First-principles data

We ran r²SCAN on Ca on Ga's site next to Li on Ga's site in β-Ga2O3 (C2/m) (charge -1, on the Ga site with 4 O at 1.84 to 1.87 Å and the Ga site with 6 O at 1.94 to 2.07 Å) (remark: such values missed their lab check, which had only other elements) and found that its Ga 2p initial-state CLS (binding-energy scale, perfect-crystal reference) of one atom at a distance of 2.6 Å from the defect centre is -0.82 eV and its Ga 2p initial-state CLS (binding-energy scale, perfect-crystal reference) of one atom at a distance of 4.1 Å from the defect centre is -0.48 eV.

We ran r²SCAN on a F interstitial next to Ca at the Ga position in alpha-GaN (defect charge of -2) (remark: such values missed their lab check, which had only other elements) and found that its initial-state chemical shift of the Ga 2p binding energy with respect to the defect-free host, averaged over 2 atoms located 2.5 Å from the center of the defect is -1.15 eV, its initial-state chemical shift of the Ga 2p binding energy with respect to the defect-free host, averaged over 2 atoms located 2.8 Å from the center of the defect is -0.85 eV, its Ga 2p initial-state CLS (binding-energy scale, perfect-crystal reference) of one atom at a distance of 3.6 Å from the defect centre is -0.66 eV and its Ga 2p initial-state CLS (binding-energy scale, perfect-crystal reference) of one atom at a distance of 4.1 Å from the defect centre is -0.72 eV.